DFT results

| Crystal | Symmetry | Method | Mean electron effective mass [electron masses] |
|---|---|---|---|
| In4PAs2Sb | #121 | HISS | 0.04 |
| Al2S3 | #36 | r²SCAN+rVV10 | 0.55 |